Computed values

formula; space group; case; method; remark; result
orthorhombic Pt5Zn; Cmmm; -; DFT-PBEsol; -; lowest optical phonon at the zone centre (negative if imaginary) 95.16 cm⁻¹
monoclinic AgAuICl; Cm; -; WC; -; formation energy -0.20 eV per atom
orthorhombic SrMgPtSi2; F222; -; TM; -; density of states within about 0.4 eV of the Fermi level 0.349 states/eV per atom
tetragonal RuRhAl2; P4/mmm; -; DFT-HSE06; -; "density of states within about 0.2 eV of the Fermi level 0.202 states/eV per atom; mean Fermi velocity 10.83 10⁵ m/s"
tetragonal K2MgCl2I2; I4/mmm; -; TASK; -; calculated band gap 6.37 eV
Si4Ge3C; P-43m; -; DFT-HSE06; -; volume 18.0 Å³ per atom
orthorhombic Al3PAsSb; C2221; at p = 3 GPa; DFT-PBEsol; -; "lowest optical phonon at the zone centre (negative if imaginary) 65.42 cm⁻¹; mean lattice thermal conductivity at 300 K 23.34 W/(m K); mean lattice thermal conductivity at 300 K with a single isotope of each element 23.59 W/(m K)"
defect chalcopyrite HgAl2Te4; -; -; GLLB-SC; -; calculated band gap 1.91 eV
tetragonal CuIn3Sb2Te2; P-4m2; -3% strain along the [100] axis, no transverse cell relaxation; DFT-PBEsol; -; "energy relative to the unstrained cell 7.121 meV/atom; uniaxial stress, positive in tension -2.465 GPa"
MgHg3S4; I-42m; -; MACE-MPA-0 (machine-learned potential); -; bulk modulus 50 GPa
tetragonal Pd5InSb; P4/mmm; -; DFT-PBEsol; -; "density of states within about 0.2 eV of the Fermi level 0.192 states/eV per atom; shear modulus (Hill average) 54.05 GPa; Young's modulus (Hill average) 145.7 GPa; elastic constant C11 204.2 GPa; elastic constant C12 128.4 GPa; elastic constant C13 142.3 GPa"
monoclinic Bi2Te2O7; C2/m; +1% axial strain in the [100] direction; DFT-r2SCAN; -; "longest distance from Te to its first shell of neighbours 2.225 Å; mean transverse strain -0.469 %"
CsKTl2Pb2; P4mm; -; DFT-r2SCAN; -; volume 40.1 Å³ per atom
hexagonal HfMoP; P-62m; in the HfTiP lattice; HSE12; -; calculated band gap 0.00 eV
hexagonal AgCuAl2O4; P-6m2; -; DFT-PBEsol; -; static dielectric constant 10.1
monoclinic MoGaO3; P21/m; -; DFT-HSE06; not the ground state; calculated band gap 1.79 eV
monoclinic SnSeS4; P2/m; at p = 2 GPa; r²SCAN+rVV10; -; "lattice constant a 5.676 Å; lattice constant b 3.601 Å; lattice constant c 6.159 Å; density 4.300 g/cm³; mean distance to the nearest neighbour 2.525 Å; shortest distance from Sn to its first shell of neighbours 2.551 Å"
SrAuIn2Ge; I4mm; -0.5% uniaxial strain along [110]; PET-OMat-S (machine-learned potential); without LO-TO splitting; highest zone-center phonon frequency 186 cm⁻¹
rhombohedral BaPbTe2; R-3m; -; DFT-r2SCAN; without LO-TO splitting; highest zone-center phonon frequency 104 cm⁻¹
monoclinic RbK2InCl4; P2/m; (001) biaxial strain, ε = -0.75%; mBJ; -; calculated smallest direct gap 4.440 eV
rhombohedral TeSeO6; R-3; +1.2% axial strain in the [0001] direction; DFT-HSE06; -; calculated band gap 2.47 eV
rhombohedral Cd5SSe3Te; R3m; -; PET-MAD-S 1.6 (machine-learned potential); -; bulk modulus 47 GPa
tetragonal AgInGeSe4; I-4; -; PBEsol0; -; calculated smallest direct gap 2.406 eV
triclinic MgIn2SeS2Te; P1; -; DFT-HSE06; -; calculated smallest direct gap 2.202 eV